Calculated properties

* Ta4ZnB (space group P4/nbm), (110) surface: r2SCAN meta-GGA surface energy γ 3.2 J/m^2